Computed values

BaCu2SiSe4 in I222
functional: r2SCAN+rVV10
volume: 24.8 Å³/atom

Co$_3$YZn$_2$ in No. 191
functional: r²SCAN
volume: 14.7 Å³/atom